DFT results

Ba$_{3}$In$_{2}$Sn$_{7}$ (space group R-3m)
functional: r²SCAN
volume-normalised absorption cross-section of a small spherical particle in water over 400–700 nm: 16 μm²/μm³
volume-normalised absorption cross-section of a small spherical particle in water over 700–1350 nm: 2.9 μm²/μm³

Bi2F7 (space group P21/m)
functional: HSE06
calculated E$_{g}$^dir: 2.91 eV
bandgap calculated with spin–orbit coupling (SOC): 2.89 eV
calculated minimum vertical band gap in the presence of SOC: 2.99 eV

YZrN$_{2}$ (space group R-3m)
functional: r²SCAN
modulus of rigidity (G): 156 GPa
elastic modulus: 378 GPa
Poisson's ratio: 0.21
mass density: 6.57 g/cm³
modulus of hydrostatic compression: 216 GPa
universal anisotropic index: 0.04

La$_{6}$NiGa$_{2}$ (space group P-62m)
functional: r²SCAN
first-neighbor distance r(La–Ni): 2.86 Å
first-neighbor distance r(La–Ga): 3.28 Å

Sc3RuGa2AlGe2 (space group Amm2)
functional: r²SCAN
Sc 3d orbital occupancy per atom: 1.8
barycentre of the filled part of the Sc 3d band referenced to the Fermi energy: -2.16 eV
Ru 4d orbital occupancy per atom: 7.6
barycentre of the filled part of the Ru 4d band referenced to the Fermi energy: -2.11 eV
Ga 4s orbital occupancy per atom: 1.0
barycentre of the filled part of the Ga 4s band referenced to the Fermi energy: -7.07 eV

CuSnF$_{6}$ (space group C2/c)
functional: r²SCAN+U
first-neighbor distance r(Cu–F): 1.90 Å
first-neighbor distance r(Sn–F): 1.96 Å

Fe$_{5}$Co$_{3}$ (space group Im-3m)
functional: r²SCAN
bare conduction-electron plasma energy E$_{p}$: 6.07 eV
lowest plasmon energy: 6.96 eV
−Re(ε)/Im(ε) at a wavelength of 633 nm: 0.03
solar absorptivity of the opaque material: 38 %
luminous transmittance T$_{lum}$ for a 10 nm thin film: 24 %
average interband ε₂ between 800 and 2500 nm: 29

AgAsP$_{2}$Se$_{6}$ (space group R-3)
functional: r²SCAN+rVV10
Pugh's ratio B/G: 2.61
longitudinal speed of sound: 2.84 km/s
sound velocity v$_{T}$ (shear mode): 1.43 km/s
mean acoustic wave velocity: 1.61 km/s
T$_{Debye}$: 165 K
minimum lattice thermal conductivity: 0.38 W/mK